1. Ta(OH)⁻ formation through loss of neutral OH in DEA to gaseous Ta(OH)$_{2}$: CCSD(T)//ωB97X-D3(BJ) (remark: not checked against measurements; a ground state's spin is unsure) reaction threshold energy from thermochemistry at 0 K 5.33 eV
2. adsorbed CHC on Ir(111): rev-vdW-DF2 shortest C–Ir bond length between adsorbate and surface 1.90 Å, internal C-C bond length of the adsorbate 1.35 Å, length of the C–H bond in the adsorbed state 1.09 Å
3. reaction CH$_{3}$NC(CH$_{3}$)O* + O* → CH$_{3}$C(O)NCH$_{2}$* + OH* on the Rh(111) surface: harmonic transition-state theory on RPBE//rev-vdW-DF2 log10 of the forward rate constant in site⁻¹ s⁻¹ at 200 °C and unit coverages -3.9, log10 of the forward rate constant in site⁻¹ s⁻¹ at 300 °C and unit coverages -1.1, log10 of the forward rate constant in site⁻¹ s⁻¹ at 400 °C and unit coverages 0.9, common logarithm of the rate constant of the back reaction in s⁻¹ per site, at 300 °C and unit coverages 2.9
4. Si-O bond breaking by OH⁻(aq) in SiO$_{2}$ modeled as a Si(OH)F$_{2}$-OSi(OH)$_{3}$ cluster, 3 additional explicit H₂O, etchant at 1 mol L⁻¹, associative reaction path: ωB97M-V/C-PCM//B3LYP-D4 (remark: this method missed its lab check; the change with temperature is unreliable) log10 of the Eyring rate constant per bond (s⁻¹) at 80 °C and 1 M etchant 4.6